{"compound": "Pb₇S₂Se₂Te₃", "space_group": "R-3m", "method": "r²SCAN+rVV10", "remark": "doubtful: it includes the strain energy of another functional's geometry", "formation energy [eV/atom]": -0.60}
{"compound": "W₂IrRh", "space_group": "Pmm2", "method": "DFT-r2SCAN", "formation energy [eV/atom]": -0.22}
{"compound": "PdNiInSn", "space_group": "F-43m", "method": "SevenNet-0 (machine-learned potential)", "formation energy [eV/atom]": -0.26}
{"compound": "MgY₃N", "space_group": "Pm-3m", "method": "SCAN", "formation energy [eV/atom]": -0.87}
{"compound": "KVBr₆", "space_group": "C2/m", "method": "DFT-r2SCAN", "formation energy [eV/atom]": -1.17}
{"compound": "WNi3Cd2", "space_group": "P4/mmm", "method": "TPSS", "formation energy [eV/atom]": 0.06}
{"compound": "LiCdSeI", "space_group": "R3m", "method": "DFT-PBEsol", "formation energy [eV/atom]": -0.93}
{"compound": "Sr2ZrTiO6", "space_group": "C2/m", "method": "DFT-r2SCAN", "formation energy [eV/atom]": -3.51}
{"compound": "B₅Al₃P₅As₃", "space_group": "P3m1", "method": "DFT-r2SCAN", "formation energy [eV/atom]": -0.21}
{"compound": "Li₂InCl₃", "space_group": "Immm", "method": "BEEF-vdW", "formation energy [eV/atom]": -1.63}
{"compound": "HfZrN₂", "space_group": "I4₁/amd", "method": "SOGGA", "formation energy [eV/atom]": -1.98}
{"compound": "Bi₃SbTe₄I₄", "space_group": "P3m1", "method": "r²SCAN+D3(BJ)", "formation energy [eV/atom]": -0.50}
{"compound": "Ca₃Hg₂P₄", "space_group": "C2/m", "method": "DFT-PBEsol", "formation energy [eV/atom]": -0.74}
{"compound": "Tl2MnSnS4", "space_group": "I-42m", "method": "r²SCAN+rVV10", "remark": "doubtful: it includes the strain energy of another functional's geometry", "formation energy [eV/atom]": -0.71}
{"compound": "CsK₃Au₂Sb₂", "space_group": "Pm", "method": "r²SCAN+D4", "formation energy [eV/atom]": -0.57}
{"compound": "Y3PdCd2", "space_group": "P4/mmm", "method": "DFT-PBEsol", "formation energy [eV/atom]": -0.53}